DFT results

[r2SCAN-D4//PBE0-D3(BJ)] gas-phase reaction ZrCp(NMe2)3 + H2O → ZrCp(NMe2)2(OH) + HNMe2 (remark: not checked against measurements; the reactants first form a complex; the barrier from the reactants' complex may be much higher): apparent enthalpy barrier of the single step at 298 K, relative to infinitely separated reactants = -17.1 kJ/mol